Q: What does r2SCANh give for Ti2P4TeSe11 (P1)?
A: The enthalpy of formation is -0.52 eV/atom.

Task: estimate the DFT-r2SCAN result for BePdF6 (P2_1/c).
Answer: energy required to liberate one F2 molecule 1.77 eV per molecule and first-step weight loss due to F2 release 8.3 %

Q: What does r2SCAN+DMFT at 600 K with a fixed double counting, paramagnetic give for ScTiN2 (P4/mmm) (double counting: fixed, bands: r2scan, kelvin: 600)?
A: The DMFT-calculated electronic gap of the paramagnet is 0.0 eV, the ratio of the DMFT effective mass to the band mass is 1.17, the linear specific-heat coefficient γ (DMFT, per f.u.) is 3.0 mJ/(mol K²), the maximum single-axis long-lived local moment of the paramagnetic phase from DMFT is 0.09 Bohr magnetons and the maximum instantaneous local moment along a single axis (DMFT) is 1.42 Bohr magnetons.

Task: estimate the DFT-r2SCAN result for CaCO3 (P2_1/c).
Answer: mass per unit volume 3.41 g cm⁻³, E_compound − E_competing phases 278 meV/atom and crystal binding energy relative to isolated atoms 5.80 eV/atom
In experiments on CaCO3 (R-3c), the cohesive energy is 2849.3 kJ/mol (298 K, enthalpy of atomisation at 298.15 K). In experiments on CaCO3 (calcite, R-3c), the density is 2.711 g/cm³ (X-ray density).

Task: estimate the DFT-r2SCAN result for Ca2PdZrO6 (P4/mmm).
Answer: net magnetic moment μ 0.10 μB per atom

Q: What does DFT-r2SCAN give for FePd2Al3 (P4/mmm)?
A: The enthalpy of formation is -0.67 eV/atom.

Q: What does r2SCAN+U+rVV10 give for Tl3FeI5 (Pmma)?
A: The bulk modulus is 19 GPa.

Q: What does r2SCAN+rVV10 give for Mg2Sc2Te5 (P-3m1)?
A: The enthalpy of formation is -1.03 eV/atom.